AgPtF₆ [C2/m] by r2SCAN → DOS within ~0.4 eV of E_F 0.512 states/eV per atom, energy difference ΔE with respect to the R3̄ phase 20.89 meV/atom
orthorhombic tin(II) selenide [Pnma] by rev-vdW-DF2 → conduction-band effective mass 0.16 mₑ
C2Cl3N [P21/c], at 1.5 GPa by r2SCAN+D3(BJ) → calculated lowest direct band-gap energy E_dir 4.674 eV
AlGaPSb [P3m1], +3.38% shear deformation between [0001] and [112̄0] by PBEsol → energy relative to the unstrained structure 2.365 meV/atom, shearing stress 0.912 GPa